Calculated properties

wurtzite CdS in P63mc, -2.25% uniaxial strain along [1-100], other dimensions held by Stillinger-Weber (force field) => lowest optical phonon at the zone centre (negative if imaginary) 96.82 cm⁻¹
Hf2TiTe6 in C2/m by BEEF-vdW => density of states within about 0.2 eV of the Fermi level 0.334 states/eV per atom
Mg2PbHgTe4 in P3m1 by DFT-r2SCAN => energy of formation -0.6 eV per atom
Zn4OTe2S in P-42m by MS2 => theoretical band gap 0.0 eV
Li4SrAs2 in R-3m by DFT-r2SCAN => energy of formation -1.0 eV per atom
NaCuInGaTe4 in I-4 by DFT-PBEsol => mean electron mass 0.06 electron masses
Ga4NP2Bi in Pmm2 by PET-OMAD-S (machine-learned potential) => lowest optical phonon at the zone centre (negative if imaginary) 39.17 cm⁻¹
WRu2Cu in P4/mmm, on the lattice of WPt2Cu by DFT-HSE06 (remark: doubtful) => mean Fermi velocity 4.349 10⁵ m/s
VNbO5 in P4/nmm by GW (G0W0 from HSE06) => theoretical band gap 3.5 eV
MgCo3Mn6O16 in P3m1 by DFT-r2SCAN (remark: not the ground state) => net moment 1.0 μB per atom
SrMg2Si2 in I4/mmm by DFT-HSE06 => theoretical band gap 0.0 eV
CaRhCoP2 in I-4m2, +4.5% shear strain between [110] and [001] by PBEsol+SOC => density of states within about 0.2 eV of the Fermi level 0.608 states/eV per atom, largest spin moment on one atom 0.676 μB, largest orbital moment on one atom, in size 0.006 μB